Calculated properties

At the r2SCAN+rVV10 level, the (210) surface of MgAgBi (Pnma) shows a surface energy γ of 0.54 J/m2. At the r2SCAN level, the (010) face of VO2(B) shows a surface energy γ of 0.83 J/m2.